DFT-PBEsol predicts that tetragonal strontium cobalt copper oxide SrCo2CuO4 (P4/mmm, tetragonal) (remark: doubtful: the cell and its end members may not have kept one structure) has a mixing energy relative to SrCu3O4 and SrCo3O4 in the P4/mmm structure of 24.04 meV atom⁻¹.